First-principles data

## InGaZnO4 glass, reaction Ga-O + NH3 → Ga-NH2 + H-O of one molecule with one Ga-O bond, transition state, 1.84 Å bond chosen as representative, attacked GaO_4 site, leaving O bound to 2 Ga and 1 Zn at 115° and 122° to the reacting bond
r2SCAN+rVV10 results
remark: a learned potential made the glass; other bonds change too; the attacked bond doesn't fully break
magnitude of the imaginary frequency with all other glass atoms fixed: 584 1/cm
leaving-group distance d(Ga–O_lg) at the attacked Ga: 1.95 angstrom
separation between the Ga under attack and the incoming molecule's N: 2.61 angstrom
N(molecule)–H(transferred) distance: 1.48 angstrom
internuclear distance r from the migrating H to the leaving-group O: 1.12 angstrom

## rutile SnO2 in P42/mnm, Pt on Sn's site, in its lowest form at each charge
r2SCAN results
remark: not checked against measurements
relaxation volume in charge state +1 with the Fermi level at the valence band maximum: -4.4 Å^3
relaxation volume (charge state +1, electron reservoir at the CBM): 4.2 Å^3

## α-Al2O3 in R-3c, Ir on Al's site, charge -3, spin 1/2, about C1 symmetry, nucleus: Al with 3 O at 1.79 to 1.81 Å, 2.34 Å from the atom with the most spin
HSE06 results
remark: this charge is never the stable one; the sign means little, as η is near 1
²⁷Al quadrupolar coupling constant: 4.67 MHz
η_EFG: 0.92

## amorphous gallium-zinc oxide (1:2 Ga:Zn), O atom (bonded to 4 Zn; to 1 Ga and 3 Zn without the defect; 2.36 Å from the defect) at an O vacancy with one H 3.9 Å away (charge -1; as H on metal; the missing O was bonded to 1 Ga and 3 Zn; the metals nearest to the vacant site are Zn at 1.5 Å, Zn at 1.6 Å, Zn at 1.8 Å, Zn at 2.0 Å and Zn at 3.3 Å)
HSE06 on r2SCAN geometries results
remark: such values missed their lab check; a learned potential made the glass; metals trap two of the electrons, and in HSE06 such forms are almost never as stable as charge +1
electric quadrupole coupling constant C_Q of the O-17 nucleus: -1.66 MHz

## diamond cubic Si in Fd-3m, Au on Si's site next to Te on Si's site, charge +1, spin 1, about C3v symmetry, nucleus: Au with 3 Si at 2.40 Å and 1 Te at 2.74 Å, part of the defect and with the most spin
HSE06 results
remark: transition-metal guests' couplings missed their lab check; the ground state is unsure; the orbital term is left out, and may be large
smallest-magnitude principal value of the ¹⁹⁷Au hyperfine tensor: -41.6 MHz
middle-magnitude ¹⁹⁷Au hyperfine A-tensor eigenvalue: -41.6 MHz
largest-magnitude ¹⁹⁷Au hyperfine A-tensor eigenvalue: -75.9 MHz
core-polarization contribution to the isotropic ¹⁹⁷Au hyperfine coupling: -2.83 MHz

## splitting of Ti(CH3)2* into Ti(CH3)* + CH3* on the mixed silicon/titanium-terminated Ti5Si3(0001) surface
harmonic transition-state theory on optB88-vdW//rev-vdW-DF2 results
remark: the same calculation in rev-vdW-DF2 missed its lab check on barriers; the program warned about an electronic state
log10 of the rate constant of the forward reaction in s⁻¹ at 200 °C: 6.0
log10 of the rate constant of the forward reaction in s⁻¹ at 300 °C: 7.1
log10 of the rate constant of the forward reaction in s⁻¹ at 400 °C: 7.9
log10 of the backward rate constant in site⁻¹ s⁻¹ at 300 °C and unit coverages: 3.2

## 4H-carborundum, vanadium substitutional on Si next to H in an interstitial position, 4H polytype, charge -2, spin 1, on the quasi-cubic site of Si, about Cs symmetry, nucleus: Si with 4 C at 1.84 to 1.96 Å and 1 H at 1.86 Å, 2.97 Å from the atom with the most spin
r2SCAN on HSE06 geometries results
integrated spin magnetization in the atom's Voronoi volume: 0.010 electrons

## short-circuited Mo(110)/Hf0.5Zr0.5O2(001)/Mo(110) capacitor with a polar Pca2_1 film, 8 cation monolayers, chemically ordered alloy, epitaxially strained bcc Mo, ideal abrupt monodomain, nonpolar reference cubic fluorite, Ta substituted for the electrode metal in the plane next to the film at the top interface
RPBE on r2SCAN+rVV10 geometries results
remark: not checked against measurements; such voltages were far off in lab checks, mostly with the wrong sign
built-in bias V_bi (TE minus BE electron barrier, D = 0): -0.26 V